First-principles data

Within r2SCAN, MnGaGe (P4/nmm) (spins alternating (001) planes) is found to have a net magnetic moment of 0.00 μB per atom. In the lab, MnGaGe (Cu2Sb type, P4/nmm) shows a saturation moment per atom of 0.553 μB.

Within HSE06, TiFe4In (F-43m) (remark: doubtful) is found to have a net magnetic moment of 1.58 μB per atom.